GdPdAl (Pnma) / DFT-PBEsol / net magnetization: 2.38 μ_B/atom
Mn2RhAuSb2 (#115) / DFT-r2SCAN / net magnetization: 1.39 μ_B/atom
MnAsS4 (#12), moments aligned in the same direction / DFT (LDA) / net magnetization: 0.34 μ_B/atom
MnFe2Al4 (#166) / MS-PBEl / net magnetization: 0.00 μ_B/atom
Ba3Fe2GeO9 (#164), same cell size and shape as Ba3Fe2SnO9 / BLYP / net magnetization: 0.54 μ_B/atom
AcMnTeO6 (#149) / PBEsol+SOC / net magnetization: 0.44 μ_B/atom
MnFe5PtCo (#38), pressure: 5 GPa / DFT-PBEsol / net magnetization: 2.18 μ_B/atom
CuMnO2 (#2), (001) plane strained biaxially by +1% / DFT (LDA) / net magnetization: 0.00 μ_B/atom
Ti2CoPt2CuAl2 (#115), shear strain of +1.5% between the [001] and [100] directions / DFT-r2SCAN (remark: not the ground state) / net magnetization: 0.26 μ_B/atom
Ti4CoAg3 (#123) / DFT-PBEsol (remark: doubtful: it relaxed to a cell whose proportions differ from the given one's by over 8%) / net magnetization: 0.04 μ_B/atom
Ni5Si (#65), ferromagnetic order / DFT-PBEsol / net magnetization: 0.07 μ_B/atom
HfVSe2Te2 (#156) / rev-vdW-DF2 / net magnetization: 0.19 μ_B/atom
MoAu2 (#191) / DFT (LDA) / net magnetization: 0.00 μ_B/atom
LaFeO3 (#167) / DFT-PBEsol / net magnetization: 0.58 μ_B/atom [expt.: LaFeO3 (orthorhombic perovskite, Pnma): saturation moment per atom = 0.0088 μB (single crystal, in a saturating field, weak ferromagnetic moment of canted antiferromagnet)]
Ca2MnO3 (#71), +1.2% axial strain in the [010] direction / OFR2 / net magnetization: 0.00 μ_B/atom
W2VS4Se2 (#156), collinear AFM, moments changing sign from one (10-10) plane to the next / rev-vdW-DF2 / net magnetization: 0.00 μ_B/atom